First-principles data

Q: What does r²SCAN ΔSCF on r²SCAN+rVV10 geometries give for an O atom (in HO2; bonded to O, and to Si of the surface) of reacted O2 (turned into HO2 (with H from the slab, on Si)) on α-cristobalite SiO2(101) with 4.9 Si-H per nm² (coverage 0.61 per nm²) (remark: its lab check passed, but had no case like this; other products may be lower)?
A: The initial-state contribution to the substrate-referenced oxygen 1s binding-energy shift is 1.19 eV.

Task: estimate the r²SCAN on HSE06 geometries result for Co incorporated on the Ga sublattice (Co(Ga)) in α-GaN (charge +1, spin 5/2, about C3v symmetry, nucleus: Co with 4 N at 1.90 to 1.91 Å, part of the defect and with the most spin) (remark: not checked against measurements).
Answer: ⁵⁹Co nuclear quadrupole coupling constant 3.84 MHz

Q: What does PBEsol ΔSCF on r²SCAN+rVV10 geometries give for a surface O atom (bonded to 2 Al, and to Ga of the adsorbate; 0.2 Å below the adsorbate-free surface's top heavy atom) beside reacted GaMe3 (split into C2H6Ga (on O) and CH3 (on Al)) on bare amorphous Al2O3 (coverage 0.90 per nm²) (remark: its lab check passed, but had no case like this; one small patch, and a learned potential made the glass; other products may be lower)?
A: The BE(O 1s) relative to E_vac of the surface prior to adsorption (single-line experimental calibration) is 536.30 eV and the O 1s CLS relative to the substrate component is -0.59 eV.

Task: estimate the B2GP-PLYP-D3(BJ)//ωB97X-D3(BJ) result for the gas-phase dissociative ionization e⁻ + Nb(O)Et3 → Nb(O)Et2 + C2H5⁺ + 2 e⁻ (remark: not checked against measurements).
Answer: thermodynamic threshold energy at 0 K 10.83 eV

Q: What does BEEF-vdW on rev-vdW-DF2 geometries give for an ordered monolayer of the silanetriol C4H12O3Si (O-H* + R-Si(OH)3 → O-Si(OH)2R* + H2O, R = butyl) on hydroxylated monoclinic ZrO2(-111), with 4.5 bridging OH per nm² (4.51 molecules per nm², 2 per cell) (remark: not checked against measurements; the silanes aren't cross-linked; includes a rearrangement of the surface)?
A: The SAM formation energy per molecule vs the unfunctionalized surface and gas-phase precursor (negative if exothermic) is -0.84 eV.

Task: estimate the r²SCAN+rVV10 result for ZnEt2 adsorbed on bare WC(0001), ending in W (coverage 1.14 per nm², reacted: split into ZnC2H5 (on W) and C2H5 (on W), 1 Zn-C bond opened) (remark: this method missed its lab check; other products may be lower).
Answer: reactive adsorption energy relative to the gas-phase molecule (negative = exothermic) -3.38 eV

Q: What does HSE06 hybrid DFT give for interstitial H (charge 0; as H on metal; nearest metals Zn at 1.7 Å, Ga at 2.1 Å, Ga at 2.6 Å, In at 2.9 Å and In at 3.3 Å) in amorphous InGaZnO4 (cooled at 3 K/ps) (remark: not checked against measurements; a learned potential made the glass; the structure isn't a minimum in HSE06)?
A: The E(q) − ½[E(q−1) + E(q+1)], positive when this form is never stable, hydride only at -1 is 2.03 eV.

Q: What does DD-r²SCAN + one-dimensional multiphonon theory with HSE06 coupling give for In incorporated on the Sn sublattice (In(Sn)) in rutile SnO₂ (μ_tot(q = 0) = 1 μB, μ_tot(q = -1) = 0 μB) (remark: other routes probably dominate; such values missed their lab check badly, and real capture can be far faster)?
A: The direct multiphonon electron capture cross-section at 300 K, charge state 0 is 4.3e-24 cm².

Task: estimate the r²SCAN molecular dynamics result for the recoil ejection of HfS from the surface of S-substituted monoclinic HfO₂(1̄11) (3.1 S/nm² on O sites, starting from the bare surface) (single trajectory, E_recoil = 17.27 eV, HfS with its bridging ligands kicked collectively along the outward normal, 4 Hf–O + 1 Hf–S + 1 S–Hf bonds to the surface, Hf depth 1.48 Å below the top atom, cell area 1.31 nm², 0 K, leaving fragment = kicked atoms + ligands still attached − any lost) (remark: may be off, as the trajectory didn't conserve energy well).
Answer: KE_⊥ of the departing fragment at 14.43 fs 15.18 eV, KE_⊥ of the departing fragment at 29.12 fs 12.31 eV, KE_⊥ of the departing fragment at 42.4 fs 10.20 eV, KE_⊥ of the departing fragment at 60.1 fs 7.80 eV, KE_⊥ of the departing fragment at 80.83 fs 5.42 eV and KE_⊥ of the departing fragment at 107.83 fs 3.13 eV

Q: What does LAK on r²SCAN geometries give for manganese-doped 4H-SiC (P6_3mc) containing 1.3×10²¹ cm⁻³ of substitutional Mn_Si (2.78% of that sublattice) (uncharged dopants in a regular array, each on a quasi-cubic site next to 4 carbon atoms, r2SCAN lattice as before doping, 3m symmetry at the dopant, SOC ignored) (remark: not checked against measurements; another form is close in energy, and other methods may prefer it)?
A: The calculated mean energy of the minority-spin in-gap impurity band above the valence band maximum is 3.01 eV, the calculated minimum energy E_min of the impurity-derived minority-spin gap states (vs. VBM) is 2.77 eV, the calculated highest energy of the dopant-induced gap band in the minority spin channel with respect to the VBM is 3.10 eV, the minority-spin in-gap impurity band filling is 0.0 %, the percentage manganese character of the dopant-induced in-gap band in the minority spin channel is 75 % and the percentage of the dopant-induced minority-spin band in the gap residing on the atoms next to manganese is 4 %.

Task: estimate the transition-state theory on r²SCAN+rVV10 result for the etch step CF3I(g) → CF3 (on 1 O) + I (on 2 Ga), with the surface's Ga-O formed, and Ga-O and Ga-O parted (CF3I breaking its C-I bond) on pristine β-Ga₂O₃(010) (lateral cell size: 1.37 nm²) (remark: not checked against measurements; the surface is metastable, as it has a lower form).
Answer: base-10 logarithm of the reaction rate in s⁻¹ per unoccupied site, starting from the gaseous reactant at 1 Torr and 250 °C -4.6, base-10 logarithm of the reaction rate in s⁻¹ per unoccupied site, starting from the gaseous reactant at 1 Torr and 600 °C -2.1, log10 k (k in s⁻¹, reaction from the adsorbed state, 25 °C) -13.0, log10 k (k in s⁻¹, reaction from the adsorbed state, 250 °C) -2.0 and log10 k (k in s⁻¹, reaction from the adsorbed state, 600 °C) 3.8

Q: What does RPBE on r²SCAN geometries give for Sc migration by the vacancy mechanism in RuAl [Pm-3m] (on Al's site, paired with a vacancy of Al) (remark: not checked against measurements; a structure wasn't relaxed in its final electronic state; an upper bound; activation energies built on it missed their lab check)?
A: The migration energy for three-dimensional diffusion is 3.06 eV and the maximum saddle-point energy of the dopant-moving jumps, with the lowest dopant–vacancy pair as zero is 2.74 eV.

Q: What does r²SCAN+rVV10 give for Zn4 cluster adsorbed on clean TiN(100) (lowest-energy flat-lying configuration)?
A: The r_min(Zn-Zn) within the cluster is 2.49 Å, the nearest-neighbor distance to a surface N atom is 2.11 Å, the Bader charge transfer from the cluster to the support (positive when the cluster loses electrons) is -0.03 e, the cluster-projected net spin moment, Hirshfeld scheme is 0.0 μB and the binding energy of the cluster to the surface, relative to the free cluster in the same frozen geometry (positive if bound) is 3.94 eV.

Q: What does GGA-PBEsol give for the band of the Si-N stretch of N bonded to two C and Si (mixed with the N-C stretch of CH3 bonded to N; N-C stretch of CH2 bonded to C and N; one mode per cell) at the reacting site after the step Si-H* + Hf(NEtMe)4 → Si-NEtMe* + HfH(NEtMe)3 on Si(100)-(2×1):H with one H bonded to each Si of every dimer (slab model with a cell area of 1.2 nm²) (remark: not checked against measurements; the product may have lower forms; rough, from few k-points)?
A: The infrared intensity per cell, sum of the two in-plane polarizations is 12 km/mol.

Task: estimate the r²SCAN+rVV10 result for the reaction In* + F* + Htfac(g) → In(tfac)* + HF(g) (tfac = trifluoroacetylacetonate) at a top In atom (originally bonded to 6 F) on InF₃(011̄2) (in-plane supercell area: 1.17 nm2) (remark: not checked against measurements).
Answer: ΔE_uptake of the ligand -0.40 eV

Task: estimate the r2SCAN meta-GGA result for an O atom (bonded to 2 In and 1 Ga; 3.85 Å from the defect) at an O vacancy holding one H (charge +1; as H on metal; the missing O was bonded to 3 In and 1 Ga; nearest metals Ga at 1.9 Å, In at 2.3 Å, In at 2.6 Å, In at 2.7 Å and Ga at 3.6 Å) in non-crystalline In-Ga oxide of metal composition In:Ga = 1:1 (remark: not checked against measurements; a learned potential made the glass; without the cell's charged background, about 0.2 eV higher per unit of positive charge; with the core hole its sign may differ).
Answer: initial-state O 1s core-level shift (CLS) from the mean O binding energy in the defect-free film 0.08 eV and initial-state oxygen 1s core-electron binding energy minus that of the same atom without the defect 0.05 eV